DFT results

DFT (r2SCAN) predicts that tetragonal SrPtAuGa2 (#129) has a Pt–Ga nearest-neighbor distance of 2.48 Å, an Au–Ga nearest-neighbor distance of 2.63 Å and a Sr–Ga nearest-neighbor distance of 3.38 Å.
DFT (r2SCAN) predicts that tetragonal Ba2AgAu4Ge3 (#115) has an Au–Ge nearest-neighbor distance of 2.59 Å, an Ag–Au nearest-neighbor distance of 2.72 Å and a Ba–Ag nearest-neighbor distance of 3.52 Å.
DFT (r2SCAN) gives CaIr3Sn2 (P6/mmm) an Ir–Sn nearest-neighbor distance of 2.65 Å and a Ca–Sn nearest-neighbor distance of 3.33 Å.
DFT (r2SCAN) predicts that tetragonal CsY(BH4)4 (#88) has a B–H nearest-neighbor distance of 1.20 Å, an Y–H nearest-neighbor distance of 2.30 Å and a Cs–H nearest-neighbor distance of 3.14 Å.
DFT (r2SCAN) gives Pd8InGe2 (Immm) a Pd–Ge nearest-neighbor distance of 2.54 Å and a Pd–In nearest-neighbor distance of 2.70 Å.
r²SCAN+rVV10 predicts that monoclinic Rb2InI3 (#12) has an In–I nearest-neighbor distance of 3.51 Å and a Rb–I nearest-neighbor distance of 3.58 Å.
DFT (r2SCAN) predicts that Y3Co4Ga4 (I-43m) has a Co–Ga nearest-neighbor distance of 2.29 Å and an Y–Ga nearest-neighbor distance of 3.00 Å.
DFT (r2SCAN) predicts that monoclinic RbPbPaO5 (#15) has a Pb–O nearest-neighbor distance of 2.07 Å, a Pa–O nearest-neighbor distance of 2.13 Å and a Rb–O nearest-neighbor distance of 2.87 Å.
r²SCAN+rVV10 gives triclinic C17H16F2O2 (#2) a H–O nearest-neighbor distance of 1.02 Å, a C–H nearest-neighbor distance of 1.08 Å, a C–O nearest-neighbor distance of 1.23 Å, a C–F nearest-neighbor distance of 1.35 Å and a nearest-neighbour C–C distance of 1.38 Å.
r²SCAN+rVV10 gives triclinic Ag5PtCl12 (#2) a Pt–Cl nearest-neighbor distance of 2.33 Å and an Ag–Cl nearest-neighbor distance of 2.44 Å.
DFT (r2SCAN) gives tetragonal Gd2MoO6 (#142) a Mo–O nearest-neighbor distance of 1.78 Å and a Gd–O nearest-neighbor distance of 2.26 Å.
r²SCAN+U gives ZnMn2O6 (P-31m) a Mn–O nearest-neighbor distance of 1.88 Å and a Zn–O nearest-neighbor distance of 2.07 Å.
DFT (r2SCAN) predicts that tetragonal TaCo2Ir (#119) has a Co–Ir nearest-neighbor distance of 2.65 Å and a Ta–Co nearest-neighbor distance of 2.65 Å.
DFT (r2SCAN) predicts that tetragonal Sr2Zn4In3Sn (#115) has a Zn–In nearest-neighbor distance of 2.64 Å, a Zn–Sn nearest-neighbor distance of 2.80 Å and a Sr–Zn nearest-neighbor distance of 3.49 Å.
r²SCAN+rVV10 predicts that trigonal Cs3Mg2GeBr9 (#164) has a Mg–Br nearest-neighbor distance of 2.67 Å, a Ge–Br nearest-neighbor distance of 2.77 Å and a Cs–Br nearest-neighbor distance of 3.81 Å.
DFT (r2SCAN) gives orthorhombic Cu5Au6 (#71) a Cu–Au nearest-neighbor distance of 2.61 Å.
r²SCAN+rVV10 predicts that monoclinic Ni2PdTe3 (#11) has a Ni–Te nearest-neighbor distance of 2.46 Å and a Ni–Pd nearest-neighbor distance of 2.70 Å.
DFT (r2SCAN) predicts that cubic Fe2TiSb (#225) has a Fe–Sb nearest-neighbor distance of 2.63 Å and a Fe–Ti nearest-neighbor distance of 2.63 Å.
DFT (r2SCAN) predicts that trigonal Rb3AgZn2F9 (#164) has a Zn–F nearest-neighbor distance of 2.01 Å, an Ag–F nearest-neighbor distance of 2.23 Å and a Rb–F nearest-neighbor distance of 2.94 Å.
DFT (r2SCAN) predicts that rhombohedral Ca2Rh3Ge (#166) has a Rh–Ge nearest-neighbor distance of 2.55 Å and a Ca–Rh nearest-neighbor distance of 2.93 Å.
DFT (r2SCAN) gives tetragonal Sr2Pd3CuSb4 (#115) a Pd–Sb nearest-neighbor distance of 2.66 Å, a Cu–Sb nearest-neighbor distance of 2.69 Å and a Sr–Pd nearest-neighbor distance of 3.48 Å.
DFT (r2SCAN) gives rhombohedral Sc7Cl12 (#146) a Sc–Cl nearest-neighbor distance of 2.52 Å.
DFT (r2SCAN) gives rhombohedral CaAg4ZnGa2 (#166) an Ag–Zn nearest-neighbor distance of 2.55 Å, an Ag–Ga nearest-neighbor distance of 2.60 Å and a Ca–Ag nearest-neighbor distance of 3.16 Å.
DFT (r2SCAN) predicts that Y2Pt2Al (C2/c) has a Pt–Al nearest-neighbor distance of 2.57 Å and an Y–Pt nearest-neighbor distance of 2.96 Å.
r²SCAN+U predicts that CoRhF6 (C2) has a Rh–F nearest-neighbor distance of 1.91 Å and a Co–F nearest-neighbor distance of 2.01 Å.
DFT (r2SCAN) predicts that tetragonal Ag5ZnGa8 (#82) has a Zn–Ga nearest-neighbor distance of 2.64 Å, a nearest-neighbour Ga–Ga distance of 2.65 Å and an Ag–Ga nearest-neighbor distance of 2.68 Å.
DFT (r2SCAN) gives triclinic In5Ga2 (#2) a nearest-neighbour Ga–Ga distance of 2.60 Å, an In–Ga nearest-neighbor distance of 2.87 Å and a nearest-neighbour In–In distance of 3.15 Å.
r²SCAN+rVV10 gives LiIn2GeBr5 (Cmc21) a Li–Br nearest-neighbor distance of 2.48 Å, a Ge–Br nearest-neighbor distance of 2.60 Å and an In–Br nearest-neighbor distance of 3.14 Å.
DFT (r2SCAN) predicts that monoclinic Sr2SiF8 (#12) has a Si–F nearest-neighbor distance of 1.66 Å and a Sr–F nearest-neighbor distance of 2.38 Å.
r²SCAN+U predicts that rhombohedral Cs2MnSn3O8 (#160) has a Sn–O nearest-neighbor distance of 2.07 Å, a Mn–O nearest-neighbor distance of 2.13 Å and a Cs–O nearest-neighbor distance of 2.91 Å.
r²SCAN+rVV10 predicts that orthorhombic PbTm2Se4 (#62) has a Tm–Se nearest-neighbor distance of 2.76 Å and a Pb–Se nearest-neighbor distance of 3.09 Å.
r²SCAN+rVV10 gives rhombohedral CsNpGe2Br8 (#148) a Ge–Br nearest-neighbor distance of 2.41 Å, a Np–Br nearest-neighbor distance of 2.88 Å and a Cs–Br nearest-neighbor distance of 3.66 Å.